Calculated properties

Crystal, System, Method, Remark, Bond dissociation energy at 0 K [eV]
the gas-phase dissociation GeMeI3 → GeMeI2 + I, -, ωB97M-V//ωB97X-D3(BJ), not checked against measurements, 2.52
gas-phase dissociation HfBr(NMe2)2 → HfBr(NMe2) + NMe2, -, PBE0-D3(BJ)//ωB97X-D3(BJ), not checked against measurements; the spin-orbit correction may lower a closed shell slightly too much, 3.92
TaO₂ + OH dissociation channel of the isolated TaO₂(OH) molecule, -, ωB97M-V//ωB97X-D3(BJ), not checked against measurements, 5.02
gas-phase dissociation CoMe(CO)2 → Co(CO)2 + CH3, -, CCSD(T)//ωB97X-D3(BJ), not checked against measurements, 1.75
gas-phase dissociation MoMe5 → MoMe4 + CH3, -, PBE0-D3(BJ)//ωB97X-D3(BJ), not checked against measurements, 1.19
gas-phase dissociation TeMe(SH) → Te(SH) + CH3, -, r2SCAN-D4//ωB97X-D3(BJ), not checked against measurements, 1.95
gas-phase dissociation Ta(NtBu)(OH)2 → Ta(NtBu)(OH) + OH, -, ωB97M-V//ωB97X-D3(BJ), not checked against measurements; spin-contaminated, 5.46
gas-phase dissociation SbH2(OEt) → SbH(OEt) + H, -, PBE0-D3(BJ)//ωB97X-D3(BJ), not checked against measurements, 2.65
ZrF(OH)₂ + OH dissociation channel of the isolated ZrF(OH)₃ molecule, -, PBE0-D3(BJ)//ωB97X-D3(BJ), not checked against measurements, 5.28
gas-phase dissociation Sb(iPr)Cl2 → SbCl2 + iPr, -, B2GP-PLYP-D3(BJ)//ωB97X-D3(BJ), not checked against measurements, 2.28
gas-phase dissociation B(SMe)3 → B(SMe)2 + SMe, -, CCSD(T)//ωB97X-D3(BJ), not checked against measurements, 4.24
gas-phase dissociation ZnH(SMe) → ZnH + SMe, -, PBE0-D3(BJ)//ωB97X-D3(BJ), not checked against measurements, 3.26
gas-phase dissociation In(C5Me5) → In + C5Me5, -, ωB97M-V//ωB97X-D3(BJ), not checked against measurements, 2.83
removal of one bromine atom from an isolated TaOBr₂ molecule to leave TaOBr, -, B2GP-PLYP-D3(BJ)//ωB97X-D3(BJ), not checked against measurements; a ground state's spin is unsure, 4.67
gas-phase dissociation RhCp(thf) → Rh(thf) + Cp, thf: tetrahydrofuran, ωB97M-V//ωB97X-D3(BJ), not checked against measurements; a ground state's spin is unsure, 3.40
the gas-phase dissociation NEt3 → NEt2 + C2H5, parent molecule: triethylamine, PBE0-D3(BJ)//ωB97X-D3(BJ), not checked against measurements, 2.96
gas-phase dissociation Hdmae → CH2NMe2 + CH2OH, parent molecule: 2-dimethylaminoethanol, B2GP-PLYP-D3(BJ)//ωB97X-D3(BJ), not checked against measurements, 3.26
removal of one chlorine atom from an isolated Ti(GeH₃)Cl₃ molecule to leave Ti(GeH₃)Cl₂, -, B2GP-PLYP-D3(BJ)//ωB97X-D3(BJ), not checked against measurements, 4.41
CoF₂ + NH₂ dissociation channel of the isolated CoF₂(NH₂) molecule, -, ωB97M-V//ωB97X-D3(BJ), not checked against measurements, 1.51
the gas-phase dissociation IrCp(PF3) → Ir(PF3) + Cp, -, r2SCAN-D4//ωB97X-D3(BJ), not checked against measurements; a ground state's spin is unsure, 3.29
gas-phase dissociation SiH2(NHtBu) → SiH2 + NHtBu, -, PBE0-D3(BJ)//ωB97X-D3(BJ), not checked against measurements, 3.34
the gas-phase dissociation GeCl2(PH3) → GeCl(PH3) + Cl, -, ωB97M-V//ωB97X-D3(BJ), not checked against measurements, 3.94
removal of one chlorine atom from an isolated ZrCl₄(CO) molecule to leave ZrCl₃(CO), -, B2GP-PLYP-D3(BJ)//ωB97X-D3(BJ), not checked against measurements, 4.56
gas-phase dissociation NMe2Pr → nPr + NMe2, "parent molecule: N,N-dimethylpropylamine", ωB97M-V//ωB97X-D3(BJ), not checked against measurements, 3.27
gas-phase dissociation ZrCl2(OMe)2 → ZrCl2(OMe) + OCH3, -, PBE0-D3(BJ)//ωB97X-D3(BJ), not checked against measurements, 4.75
the gas-phase dissociation AlF2I → AlF2 + I, -, B2GP-PLYP-D3(BJ)//ωB97X-D3(BJ), not checked against measurements, 3.45
the gas-phase dissociation SiEt(OMe)2 → SiEt(OMe) + OCH3, -, r2SCAN-D4//ωB97X-D3(BJ), not checked against measurements, 3.42
gas-phase dissociation SiHMe(OEt)2 → SiHMe(OEt) + OEt, -, PBE0-D3(BJ)//ωB97X-D3(BJ), not checked against measurements; a structure keeps a stray imaginary mode, 4.77
removal of one bromine atom from an isolated BBr₂I molecule to leave BBrI, -, B2GP-PLYP-D3(BJ)//ωB97X-D3(BJ), not checked against measurements, 4.16
removal of one chlorine atom from an isolated FeCl(CO)₂ molecule to leave Fe(CO)₂, -, PBE0-D3(BJ)//ωB97X-D3(BJ), not checked against measurements; the double hybrid and the other functionals disagree; a ground state's spin is unsure, 4.23
MoO + OH dissociation channel of the isolated MoO(OH) molecule, -, B2GP-PLYP-D3(BJ)//ωB97X-D3(BJ), not checked against measurements, 5.03
the gas-phase dissociation CrF3 → CrF2 + F, -, PBE0-D3(BJ)//ωB97X-D3(BJ), not checked against measurements, 4.56